Computed values

Ag₄HfTe₃S (space group Cm, monoclinic) / r²SCAN / electron effective mass 0.38 m_0
Ga₃AlPSb₃ (space group Cm, monoclinic) / r²SCAN+D4 / electron effective mass 0.19 m_0
Cd₂SiTe₄ (space group I-42m, tetragonal) / GAM / electron effective mass 0.15 m_0
SrBiSe3 (space group C2/m) / TASK / electron effective mass 0.30 m_0
ScGa₂AlN₄ (space group I-4, tetragonal) / GGA-PBEsol / electron effective mass 0.39 m_0
CuCd2AlSe4 (space group I-42m) / optB88-vdW / electron effective mass 0.09 m_0
Na₂HgBr₄ (space group Cmmm, orthorhombic) / BEEF-vdW / electron effective mass 0.43 m_0
In3GaAlN5 (space group R3m) / r²SCAN / electron effective mass 0.08 m_0
Ba₂Ga₂Al₂Se₇S (space group Cm, monoclinic) / LDA / electron effective mass 0.34 m_0
KY2NbO6 (space group R3) / r²SCAN+D3(BJ) (remark: doubtful) / electron effective mass 3.88 m_0
Cs₃Au₂Br (space group Immm, orthorhombic) / r²SCAN / electron effective mass 0.52 m_0
Sc₂InAlN₄ (space group Cmmm, orthorhombic) / GGA-PBEsol (remark: doubtful) / electron effective mass 0.27 m_0
KNaCa2I2Br4 (space group Amm2) / MGGAC / electron effective mass 0.88 m_0
PdGeS4 (space group P2/m) / HSE / electron effective mass 0.36 m_0
KRbLaYTe₃S (space group Pm, monoclinic) / r²SCAN (remark: doubtful) / electron effective mass 0.55 m_0
CsSr₂O₆I (space group R-3, rhombohedral) / r²SCAN+D4 / electron effective mass 0.56 m_0
Pb5STe4 (space group R3m) / r²SCAN / electron effective mass 0.40 m_0
LuScTa₂O₈ (space group C2, monoclinic) / WC (remark: doubtful) / electron effective mass 1.44 m_0
GdSH (space group P6₃/mmc, hexagonal) / rev-vdW-DF2+U / electron effective mass 0.30 m_0
Ca₃STe₂ (space group I4/mmm, tetragonal) / r²SCAN (remark: doubtful) / electron effective mass 0.37 m_0
BeInAlTe4 (space group I-4) / mTASK / electron effective mass 0.27 m_0
CdPbSSe (space group R3m) / r²SCAN / electron effective mass 0.67 m_0
Zn6Se5O (space group Pm) / HSE / electron effective mass 0.15 m_0
K₃NbO₄ (space group I4/mmm, tetragonal) / LDA (remark: doubtful) / electron effective mass 0.39 m_0
InSn₃C₃N (space group Pm, monoclinic) / TASK / electron effective mass 0.11 m_0
AgPbSeI (space group R3m, rhombohedral) / GGA-PBEsol / electron effective mass 0.29 m_0
HgZn₅S₄Te₂ (space group R3, rhombohedral) / GLLB-SC / electron effective mass 0.15 m_0
MgBi₂Te₄ (space group R-3m, rhombohedral) / HSE06+D3(BJ) (remark: doubtful) / electron effective mass 0.19 m_0
K₂RbNbO₄ (space group I-4, tetragonal) / MVS / electron effective mass 0.64 m_0
HgGaCl (space group P3m1, trigonal) / LDA (VWN) / electron effective mass 0.33 m_0
GaAlSeS (space group P3m1) / r²SCAN+D3(BJ) / electron effective mass 0.53 m_0
CdZn3S3Te (space group Cm) / r²SCAN / electron effective mass 0.17 m_0